First-principles data

Rb2LaNpS4 (P2/m, no. 10)
functional: r²SCAN+rVV10
mean atoms-in-molecules (AIM) basin volume for Rb: 28.2 Å³
mean atoms-in-molecules (AIM) basin volume for La: 21.4 Å³
mean atoms-in-molecules (AIM) basin volume for Np: 21.7 Å³
mean atoms-in-molecules (AIM) basin volume for S: 34.2 Å³

ScZrFe2Ge2C (Cm)
functional: DFT-r2SCAN
mean atoms-in-molecules (AIM) basin volume for Sc: 10.8 Å³
mean atoms-in-molecules (AIM) basin volume for Zr: 13.9 Å³
mean atoms-in-molecules (AIM) basin volume for Fe: 12.1 Å³
mean atoms-in-molecules (AIM) basin volume for Ge: 20.5 Å³
mean atoms-in-molecules (AIM) basin volume for C: 13.2 Å³

ordered Hf0.5Ti0.5O2 (Cmmm, no. 65)
functional: DFT-r2SCAN
mean atoms-in-molecules (AIM) basin volume for Hf: 9.8 Å³
mean atoms-in-molecules (AIM) basin volume for Ti: 7.0 Å³
mean atoms-in-molecules (AIM) basin volume for O: 13.0 Å³

ZrNb3V8 (P3m1, no. 156)
functional: DFT-r2SCAN
mean atoms-in-molecules (AIM) basin volume for Zr: 15.0 Å³
mean atoms-in-molecules (AIM) basin volume for Nb: 17.7 Å³
mean atoms-in-molecules (AIM) basin volume for V: 14.6 Å³